According to r2SCAN+rVV10, a gain peak (mostly the O-H stretch of hydrogen-bonded OH bonded to Si; the lower in wavenumber of 2 such) in the infrared difference spectrum (after less before, reacting groups only, field normal to the surface, 20 cm-1 line width) of the step Hf-O-H* + InMe3 → Hf-O-InMe2* + CH4 (earlier: HfCl4 binds at O-H and loses Cl as HCl, then H2O replaces the grafted group's Cl with OH, releasing HCl (three times)) on α-cristobalite SiO2(101) surface with 4.9 single silanol groups per nm² (1.6 nm² supercell) (remark: not checked against measurements; the product may have lower forms) has a height-matched single-line IR intensity gained per simulation cell of 420 km/mol.